DFT results

Compound, Space group, Case, Functional, Remark, Result, experiment
ordered ZnSe₀.₆Te₀.₄, R3m, -, BLYP, doubtful: it includes the strain energy of another functional's geometry, ΔEf -0.6 eV atom⁻¹, -
Ni₃Zr₅, P4̄m2, -, DFT (r2SCAN), -, theoretical density 7.377 g/cc; ⟨dNN⟩ 2.641 Å; length of lattice vector a 5.277 Å; unit-cell parameter c 5.110 Å; average distance between Ni and its 2 nearest neighbours 2.723 Å, -
Ir2BiO6, P-31m, "neutral Bi-on-Ir antisite, 27-atom cell, from the pure elements", DFT-PBEsol, not the ground state; doubtful, defect formation enthalpy ΔHf -0.9 eV, -
InBr₃ (indium(III) bromide), C2/m, "sheet, 3 ML", PBEsol+D3(BJ), -, theoretical Eg^dir 2.799 eV, -
Ca₂F₈Rh, C2/m, -, vdW-DF2, -, density of states N(E) averaged over approximately EF ± 0.4 eV 0.335 states/eV per atom; spin polarization near EF -71.47 %; maximum site-projected spin moment 0.619 μB, -
CaWO₄ (calcium tungstate), I4₁/a, -, DFT (r2SCAN), -, ΔEf -2.9 eV atom⁻¹, "formation enthalpy = -381.5 kcal/mol (298 K, hydrogen reduction equilibrium)"
Cu₂Pd₃W, P4/mmm, "chromium-for-tungsten substitution, sublattice concentration 1/4", DFT (r2SCAN), -, substitutional energy 0.0 eV, -
CaSi₃Zn₄, P4/mmm, "neutral silicon self-interstitial, 32-atom simulation cell", PBEsol+D3(BJ), -, density of states N(E) averaged over approximately EF ± 0.4 eV 0.238 states/eV per atom, -
S₂SeZn₃, P31m, "(101̄0) surface, 5.8 Å thin film", DFT (r2SCAN), -, E_vac − E_CBM 3.3 eV, -
AuP₁₅Zn₈, P1, -, N12-SX, -, theoretical largest energy gap near the Fermi level 0.664 eV; theoretical energy gap between occupied and unoccupied states 0.664 eV, -
CGe₂Si₅, Cm, "(010) surface, 3.7 Å thin film", DFT (r2SCAN), -, ⟨dNN⟩ 2.073 Å; separation of the film's two opposite outermost atomic planes 3.943 Å; minimum nearest-neighbour distance 1.801 Å, -
Ni₄Rh₃, -, "(001) film, film thickness ~12 Å, {100}-oriented with respect to the parent cubic axes, Ir in place of the outermost Rh", hybrid DFT (HSE06), -, density of states N(E) averaged over approximately EF ± 0.2 eV 0.525 states/eV per atom; spin polarization near EF -36.93 %; maximum site-projected spin moment 1.025 μB, -